Simulation summary

## amorphous MoO3 with 4.1 OH per nm² (a model of molybdenum's native oxide), carrying the product of O-H* + Ru(acac)2(CO)2 → O-Ru(acac)(CO)2* + Hacac, H2 adsorbed, 1.46 nm² surface unit cell
rev-vdW-DF2//r2SCAN+rVV10 results
remark: not checked against measurements; one patch of a glass that a learned potential made; the precursor's own reaction is doubtful
molecular adsorption energy (negative if bound): -0.04 eV

## (2×1) oxygen-covered Mo(110) surface (½ ML in threefold sites), reaction [C6H5N]H* + Ru(EtCp)2 → [C6H5N]Ru(EtCp)* + EtCpH (Ru(EtCp)2 = bis(ethylcyclopentadienyl)ruthenium) at a full inhibitor layer of aniline (bound by aniline → C6H6N* + ½ H2; 3.9 per nm²), 10 Pa gas pressure, 1.82 nm² cell
transition-state theory on optB88-vdW//r2SCAN+rVV10 results
remark: not checked against measurements; from a constrained structure, not a true saddle; the final products' energy is unknown; with estimated vibrations
log10 of net reaction events per site per second at 150 °C, disregarding competing reactions: -59.4
log10 of net reaction events per site per second at 250 °C, disregarding competing reactions: -48.2
log10 of net reaction events per site per second at 350 °C, disregarding competing reactions: -40.6

## bare Cu(100), reaction Hf(NMe2)4 → C8H23HfN4* + H* (by C-H scission; Hf(NMe2)4 = tetrakis(dimethylamido)hafnium) at a full inhibitor layer of aniline (bound by aniline → C6H6N* + ½ H2; 3.9 per nm²), 1.01 nm² cell, gas at 10 Pa
transition-state theory on r2SCAN+rVV10 results
remark: not checked against measurements; assumes that the H is carried off; with estimated vibrations
log10 of net reaction events per site per second at 150 °C, disregarding competing reactions: -18.6
log10 of net reaction events per site per second at 250 °C, disregarding competing reactions: -16.1
log10 of net reaction events per site per second at 350 °C, disregarding competing reactions: -14.4

## bare Cu(111) versus aminated monoclinic HfO2(001), with 3.8 bridging NH2 and 3.8 bridging OH per nm², initial uptake of HfCl4 with no inhibitor, P_prec = 10 Pa
transition-state theory on optB88-vdW//r2SCAN+rVV10 (no better than guessing on published processes) results
remark: r2SCAN+rVV10 missed its lab check on sticking probabilities; first steps on ideal surfaces, not a film's selectivity; the limits are for a further step that takes 1 s or no time; the slab has a lower form; this approach missed its lab check on selectivity; uptake on nitrided HfO2 may be too high
lower limit of log10 of the uptake rate on Cu(111) over that on nitrided HfO2 (150 °C): -8.1
lower limit of log10 of the uptake rate on Cu(111) over that on nitrided HfO2 (250 °C): -9.6
lower limit of log10 of the uptake rate on Cu(111) over that on nitrided HfO2 (350 °C): -10.6
upper limit of log10 of the uptake rate on Cu(111) over that on nitrided HfO2 (150 °C): 0.0
upper limit of log10 of the uptake rate on Cu(111) over that on nitrided HfO2 (250 °C): 0.0
upper limit of log10 of the uptake rate on Cu(111) over that on nitrided HfO2 (350 °C): 0.0

## Si0.5Ge0.5(100)-(2×1) slab with one H adsorbed on each atom of the surface dimers, reaction RuCp2 → Ru(C5H5)* + C5H5* (RuCp2 = bis(cyclopentadienyl)ruthenium), 10 Pa gas pressure, 1.22 nm² cell
transition-state theory on optB88-vdW//r2SCAN+rVV10 results
remark: r2SCAN+rVV10 missed its lab check on sticking probabilities; a lower path may exist; one random arrangement of the alloy; other bonds change too; the product can fall back, so it assumes a further step that takes 1 s; the saddle covers only part of the step; with estimated vibrations
log10 of net reaction events per site per second at 150 °C, disregarding competing reactions: -26.5
log10 of net reaction events per site per second at 250 °C, disregarding competing reactions: -23.9
log10 of net reaction events per site per second at 350 °C, disregarding competing reactions: -22.0
log10 of net reaction events per site per second at 450 °C, disregarding competing reactions: -20.7

## hydroxylated monoclinic HfO2(-111), with 2.3 terminal OH and 2.3 bridging OH per nm², reaction O-H* + Hf(NMe2)4 → O-Hf(NMe2)3* + HNMe2 (Hf(NMe2)4 = tetrakis(dimethylamido)hafnium) at a full inhibitor layer of aniline (bound by aniline + OH* → C6H6N* + H2O; 4.6 per nm²), less one molecule per cell,, 1.31 nm² cell
rev-vdW-DF2//r2SCAN+rVV10 results
remark: not checked against measurements; a higher saddle may lie on the way; from a constrained structure, not a true saddle
energy of the transition state with respect to the separated reactants: 3.06 eV
transition-state energy relative to the adsorbed state: 3.67 eV
E_TS(inhibited) − E_TS(uninhibited), each at its best site: 5.17 eV

## clean (0001) surface of ruthenium, reaction C8H18O3P* → C8H17* + HO3P* at a full inhibitor layer of octylphosphonic acid (bound by OctPO3H2 → PC8H18O3* + ½ H2; 5.7 per nm²), 1.57 nm² surface unit cell
transition-state theory on r2SCAN+rVV10 results
remark: this method missed its lab check on layers' densities and losses; with estimated vibrations
log10 of the forward pre-exponential factor (in s⁻¹) at 250 °C: 13.7
log10 of the forward rate constant in s⁻¹ at 250 °C: -15.9

## β-Si3N4(0001) with 6.0 OH and 6.0 NH per nm², carrying the product of O-H* + Ru(EtCp)(NC4H4) → O-Ru(EtCp)* + pyrrole, reaction Ru(EtCp)* + H2 → RuH* + EtCpH, 10 Pa gas pressure, 1.50 nm² cell
transition-state theory on optB88-vdW//r2SCAN+rVV10 results
remark: not checked against measurements; a spin crossing wasn't calculated; the saddle may be that of another motion; the slab has a lower form; with estimated vibrations
base-10 logarithm of the unimolecular rate constant from the adsorbed state in s⁻¹ at 250 °C: -26.4

## bare Co(0001), reaction C6H9* + H2O → hexyne + OH* at a full inhibitor layer of 3-hexyne (bound by hexyne → C6H9* + ½ H2; 3.4 per nm²), 1.47 nm² cell
RPBE//r2SCAN+rVV10 results
remark: r2SCAN+rVV10 missed its lab check on layers' densities and losses; a higher saddle may lie on the way
transition-state energy relative to the adsorbed state: 1.33 eV
energy of the transition state with respect to the separated reactants: 1.40 eV

## a-SiO2 with a surface OH coverage of 4.1 per nm², triisobutylaluminium adsorbed on a full inhibitor layer of (dimethylamino)trimethylsilane (bound by SiMe3(NMe2) + H* → SiC3H9* + C2H7N; 2.8 per nm²), 1.45 nm² surface unit cell
rev-vdW-DF2//r2SCAN+rVV10 results
remark: not checked against measurements; one patch of a glass that a learned potential made; the slab has a lower form
molecular adsorption energy (negative if bound): -0.66 eV

## hydroxylated rutile SnO2(110) (4.7 terminal and 4.7 bridging OH per nm²), HfCl4 adsorbed on a full inhibitor layer of (dimethylamino)trimethylsilane (bound by SiMe3(NMe2) + H* → SiC3H9* + C2H7N; 2.3 per nm²), 1.29 nm² surface unit cell
rev-vdW-DF2//r2SCAN+rVV10 results
remark: not checked against measurements; sensitive to the slab's thickness
molecular adsorption energy (negative if bound): -0.25 eV

## disordered RuO2 layer on Ru(0001), with 3.8 OH per nm² (a model of ruthenium's native oxide), reaction Ru(EtCp)2 → C14H17Ru* + H* (by C-H scission, and then H2O leaves to the gas; Ru(EtCp)2 = bis(ethylcyclopentadienyl)ruthenium) at a full inhibitor layer of pyridine (bound by pyridine → pyridine*; 1.9 per nm²), less one molecule per cell,, 1.57 nm² cell
r2SCAN+rVV10 results
remark: not checked against measurements; one patch of a glass that a learned potential made
ΔE_rxn (separated reactants → adsorbed products): -0.96 eV
ΔE, separated reactants → separated products: 0.17 eV

## NH2/H-terminated Si(100)-(2×1) (one of each per dimer, all NH2 on the same side of the dimer row), HfCl4 adsorbed on a full inhibitor layer of butanethiol (bound by BuSH + NH2* → C4H9S* + NH3; 3.4 per nm²), 10 Pa gas pressure, 1.18 nm² cell
transition-state theory on HSE06-D3(BJ)//r2SCAN+rVV10 results
remark: not checked against measurements; with estimated vibrations
base-10 logarithm of the equilibrium fractional coverage of the intact adsorbate at 250 °C, without reactions: -2.9

## bare TiN(100), tricarbonyl(trimethylenemethane)ruthenium adsorbed on a full inhibitor layer of benzoic acid (bound by PhCOOH → C7H5O2* + ½ H2; 5.6 per nm²), 1.78 nm² cell
transition-state theory on optB88-vdW//r2SCAN+rVV10 results
remark: not checked against measurements; with estimated vibrations
log10[k_des,mol (s⁻¹)] at 150 °C: 12.6

## bare cubic TaN(100), distorted, reaction MoO2(acac)2 → C10H13MoO6* + H* (by C-H scission, with the H going to the surface's N; MoO2(acac)2 = bis(acetylacetonato)dioxomolybdenum), 1.54 nm² cell
r2SCAN+rVV10 results
remark: crowded by its periodic images; other bonds change too; the ideal slab's distortion is peculiar to this cell
d_TS(H–N) of the bond formed in the reaction: 1.29 Å
d_TS(C–H) of the bond cleaved in the reaction: 1.44 Å
minimum possible magnitude of the transition state's imaginary frequency: 1369 cm⁻¹

## native cobalt oxide, modelled as wurtzite CoO(0001) with 5.7 bridging OH/nm², reaction C2H5O* + H2 → EtOH + H* at a full inhibitor layer of ethanol (bound by EtOH + OH* → C2H5O* + H2O; 5.7 per nm²), 10 Pa gas pressure, 1.40 nm² cell
transition-state theory on HSE06-D3(BJ)//r2SCAN+rVV10 results
remark: r2SCAN+rVV10 missed its lab check on layers' densities and losses; includes a rearrangement of the surface; the reference surface relaxed to a lower form
Arrhenius activation energy E_a with the adsorbed state as initial state, T = 250 °C: 0.65 eV
base-10 logarithm of the unimolecular rate constant from the adsorbed state in s⁻¹ at 250 °C: 5.1

## clean (110) surface of tungsten, reaction [C4H9S]* + ZrCp(NMe2)3 → NMe2* + [C4H9S]Zr(C5H5)(NMe2)2 (ZrCp(NMe2)3 = (cyclopentadienyl)tris(dimethylamido)zirconium) at a full inhibitor layer of butanethiol (bound by BuSH → C4H9S* + ½ H2; 6.1 per nm²), 10 Pa gas pressure, 1.48 nm² cell
transition-state theory on optB88-vdW//r2SCAN+rVV10 results
remark: not checked against measurements; an inhibitor lifts off the surface, over an unknown barrier; from a constrained structure, not a true saddle; the final products' energy is unknown; with estimated vibrations
log10 of net reaction events per site per second at 150 °C, disregarding competing reactions: -101.0
log10 of net reaction events per site per second at 250 °C, disregarding competing reactions: -83.1
log10 of net reaction events per site per second at 350 °C, disregarding competing reactions: -70.9

## hydroxylated monoclinic ZrO2(-111) facet bearing 4.5 bridging OH groups per square nanometer, reaction MoO2(acac)2 → MoO2(acac)* + acac* (MoO2(acac)2 = bis(acetylacetonato)dioxomolybdenum), 10 Pa gas pressure, 1.33 nm² cell
transition-state theory on r2SCAN+rVV10 results
remark: this method missed its lab check on sticking probabilities; a lower path may exist; includes a rearrangement of the surface; the saddle may be that of another motion; with estimated vibrations
log10 of the first-order pre-exponential factor for reaction of the adsorbed species in s⁻¹ at 250 °C: 14.4
base-10 logarithm of the unimolecular rate constant from the adsorbed state in s⁻¹ at 250 °C: 4.5

## clean (110) surface of tantalum, reaction Ru(EtCp)2 → Ru(EtCp)* + EtCp* (Ru(EtCp)2 = bis(ethylcyclopentadienyl)ruthenium), 1.23 nm² surface unit cell
optB88-vdW//r2SCAN+rVV10 results
remark: r2SCAN+rVV10 missed its lab check on barriers; a higher saddle may lie on the way
energy of the transition state with respect to the separated reactants: -3.20 eV

## bare NiSi(010), in the setting Pnma, whose b is the shortest axis, reaction Hf(NMe2)4 → C8H23HfN4* + H* (by C-H scission; Hf(NMe2)4 = tetrakis(dimethylamido)hafnium) at a full inhibitor layer of butanethiol (bound by BuSH → C4H9S* + H*; 4.4 per nm²), 1.13 nm² cell, gas at 10 Pa
transition-state theory on optB88-vdW//r2SCAN+rVV10 results
remark: not checked against measurements; a product has no bond to the surface, and might desorb; the slab has a lower form; with estimated vibrations
log10(k_−1/s⁻¹) for the reverse step at 250 °C: 4.5

## amorphous Al2O3 with 7.2 OH per nm², bis(acetylacetonato)dioxomolybdenum adsorbed on a full inhibitor layer of bis(dimethylamino)dimethylsilane (bound by SiMe2(NMe2)2 + H* → SiC4H12N* + C2H7N; 1.8 per nm²), 1.11 nm² cell
transition-state theory on rev-vdW-DF2//r2SCAN+rVV10 results
remark: not checked against measurements; crowded by its periodic images; one patch of a glass that a learned potential made; the slab has a lower form; with estimated vibrations
log10[k_des,mol (s⁻¹)] at 150 °C: 11.8

## clean (111) surface of iridium, tetrakis(dimethylamido)hafnium adsorbed, 1.02 nm² surface unit cell
r2SCAN+rVV10 results
dipole moment change per cell upon adsorption (positive end outward = positive): 0.93 e Å
change in work function upon adsorption: -1.66 eV
zero-point energy correction to the adsorption energy: 0.11 eV
adsorption entropy ΔS_ads at 250 °C and 1 bar, harmonic approximation: -310 J/(mol K)

## 4H-SiC(0001), with one H on each top Si atom, reaction Si-H* + MoCl5 → Si-Cl* + MoHCl4, 0.98 nm² cell, gas at 10 Pa
transition-state theory on optB88-vdW//r2SCAN+rVV10 results
remark: r2SCAN+rVV10 missed its lab check on sticking probabilities; on the hexagonally stacked one of this polytype's two terraces
Arrhenius activation energy E_a with the adsorbed state as initial state, T = 250 °C: 1.37 eV
base-10 logarithm of the unimolecular rate constant from the adsorbed state in s⁻¹ at 250 °C: -1.3
log10(k_−1/s⁻¹) for the reverse step at 250 °C: -3.7
log10 of the reaction probability per surface collision at 250 °C: -14.3

## clean (001) surface of C54-type TiSi2, reaction Mo(PhEt)2 → C16H19Mo* + H* (by C-H scission; Mo(PhEt)2 = bis(ethylbenzene)molybdenum), 10 Pa gas pressure, 1.57 nm² cell
transition-state theory on optB88-vdW//r2SCAN+rVV10 results
remark: r2SCAN+rVV10 missed its lab check on sticking probabilities; a higher saddle may lie on the way; a structure isn't fully relaxed; assumes that the H is carried off; crowded by its periodic images; the adsorbed molecule has a nearly broken bond; the slab has a lower form
log10 of net reaction events per site per second at 150 °C, disregarding competing reactions: 4.2
log10 of net reaction events per site per second at 250 °C, disregarding competing reactions: 4.1
log10 of net reaction events per site per second at 350 °C, disregarding competing reactions: 4.1
log10 of net reaction events per site per second at 450 °C, disregarding competing reactions: 4.0

## clean (111) surface of rhodium, reaction MoO2Cl2 → MoOCl2* + O* at a full inhibitor layer of aniline (bound by aniline → C6H6N* + ½ H2; 3.0 per nm²), 0.99 nm² surface unit cell
r2SCAN+rVV10 results
remark: not checked against measurements; r2SCAN+rVV10's magnetism here may be an artefact
ΔE_rxn (separated reactants → adsorbed products): -0.33 eV